crystal  symmetry  functional  mean atomic volume [Å^3/atom]
monoclinic Li2 Pa1 S4 Zr1  P2/m, monoclinic  DFT-r2SCAN  19
monoclinic Au2 Ba2 Sn1  C2/c, monoclinic  DFT-r2SCAN  30
triclinic C30H24N10O2  P-1, triclinic  r2SCAN+rVV10  9
triclinic C12H18Cd3N12O2S4  P-1, triclinic  r2SCAN+rVV10  11
orthorhombic As2 Au1 Sn3  Immm, orthorhombic  DFT-r2SCAN  23
rhombohedral Pt3 Zn4  R-3m, rhombohedral  DFT-r2SCAN  15
monoclinic Ag1 Am1 Ra1 S3  C2/m, monoclinic  r2SCAN+rVV10  26
Rb3K5H8  R-3m  DFT-r2SCAN  24
orthorhombic As1 Ba1 Fr1  Pnma, orthorhombic  r2SCAN+rVV10  41
rhombohedral Al4 Ir1 Ni2 Rh1  R-3m, rhombohedral  DFT-r2SCAN  13
triclinic Cl6 In2 Sn1 Zn1  P1, triclinic  r2SCAN+rVV10  28
RbCaCl3  I4/mcm  r2SCAN+rVV10  29
tetragonal Ca1 F12 Hg4  I4/mmm, tetragonal  DFT-r2SCAN  18
monoclinic Al1 Cl1 S4 Sb2  C2/m, monoclinic  r2SCAN+rVV10  23
Y8SiP3Te4  R-3m  r2SCAN+rVV10  26
monoclinic Co3 Nb1 O16 P4  Pm, monoclinic  r2SCAN+U  12